First-principles data

compound, symmetry, theory, remark, heat of formation [eV per atom]
tetragonal CdAg2GeS4, I-4, r2SCAN+D3(BJ), doubtful: it includes the strain energy of another functional's geometry, -0.47
triclinic Ga7N3Sb3As, P1, GGA-PBEsol, -, -0.08
tetragonal GaNi2Sc3, P4/mmm, r2SCAN+rVV10, -, -0.56
YLuO3, R3c, r²SCAN, -, -3.83